* missing C atom near the interface of SiO2 on the polar faces of 4H-SiC, in 4H-SiC at a depth of 6.4 Å from its Si-face (0001) interface with SiO2 (no. 1), 4 Si in the site's first shell: hybrid DFT (HSE06) (remark: one site in one model; this method missed its lab check; includes rebonding) vertical (-1 → -2) level relative to the valence band maximum of 4H-SiC 3.43 eV, E_relax after vertical transition (-1 → -2) 0.67 eV, vertical (-2 → -1) level relative to the valence band maximum of 4H-SiC 2.13 eV, E_relax after vertical transition (-2 → -1) 0.62 eV, offset ΔQ of the potential energy minima in the configuration coordinate diagram, -1/-2 6.3 amu^½ Å
* O vacancy near the Al2O3/4H-SiC(0001) interface, 1.8 Å inside the a-Al2O3 layer, measured from interface 2 with the C-face (000-1) of 4H-SiC, site bonded to 3 Al atoms: hybrid DFT (HSE06) (remark: one site in one model; the glass itself may hold the carrier; this method missed its lab check; includes rebonding) vertical (0 → -1) level relative to the valence band maximum of 4H-SiC 3.39 eV, E_relax after vertical transition (0 → -1) 0.97 eV, vertical (-1 → 0) level relative to the valence band maximum of 4H-SiC 1.20 eV, E_relax after vertical transition (-1 → 0) 1.22 eV, offset ΔQ of the potential energy minima in the configuration coordinate diagram, 0/-1 5.0 amu^½ Å